DFT results

HfSiO4 (space group I41/amd), (100) surface by DD-RSH-CAM, as a correction to r2SCAN → ionisation energy by DD-RSH-CAM 10.18 eV, electron affinity by DD-RSH-CAM 1.23 eV